Simulation summary

Within LC-ωPBE-D3(BJ)/SMD//B3LYP-D4, OH⁻-mediated Ga–N bond scission in the GaN model cluster Ga(OH)2(H2O)-NH2 in water (3 extra explicit H2O, [etchant] = 1 M, hydrolysis pathway) (remark: this method missed its lab check; includes the metal's uptake of water; the metal may hold too few waters) is found to have a Gibbs free energy of association of the separated reactants into the reactant complex at 25 °C of 7.5 kJ/mol, a Gibbs free energy of activation for Ga–N bond cleavage at 25 °C relative to the separated reactants of 10.8 kJ/mol and a Gibbs energy ΔG of the post-reactive complex relative to the reactants at infinite separation (25 °C) of 0.5 kJ/mol.